Crystal  System  Functional  Remark  Vibrational frequency of Cl in the fixed host (lowest of three modes) [cm⁻¹]  Vibrational frequency of Cl in the fixed host (middle of three modes) [cm⁻¹]  Vibrational frequency of Cl in the fixed host (highest of three modes) [cm⁻¹]
single Cl atom inserted into amorphous Ta36Si14N50  in one cell, at the most stable site, with nearby atoms Ta 2.62, Ta 2.82, Si 2.86, N 2.87, N 2.89, N 2.90, Ta 2.95, Ta 2.97, Ta 3.25 Å away  r²SCAN  a most stable site has a host atom moved to another place, and a lower one may have been missed; a learned potential made the glass  158  192  231
Al-terminated Al3Ta(110) with subsurface interstitial Cl  1.4 Cl atoms/nm², most stable site 2.15 to 5 Å deep  rev-vdW-DF2  metastable, as a structure with a displaced host atom lies over 1 eV lower  217  293  384
single Cl atom inserted into amorphous TaN  in one cell, at the most stable site, with nearby atoms Ta 2.45, Ta 2.53, N 2.58, N 2.74, Ta 2.75, N 2.76, Ta 2.78 Å away  r²SCAN  a learned potential made the glass  227  251  351
an extra Cl atom in amorphous Ti37Al27C36  in one cell, at the most stable site, with nearby atoms Ti 2.41, Al 2.43, Ti 2.56, Ti 2.67, Ti 3.06 Å away  r²SCAN  a learned potential made the glass  188  214  275